First-principles data

Q: What does r²SCAN give for CaCu2GeS4 (I-42m)?
A: The electron effective mass is 0.64 m0.

Q: What does r²SCAN+U+rVV10 give for Cs2LiMnCl6 (C2/m)?
A: The electron effective mass is 4.00 m0.

Task: estimate the r²SCAN+rVV10 result for Cs3K2TlBr6 (C2/m).
Answer: electron effective mass 0.74 m0

Task: estimate the r²SCAN result for Ag2TiGeO5 (Cmc21).
Answer: electron effective mass 0.46 m0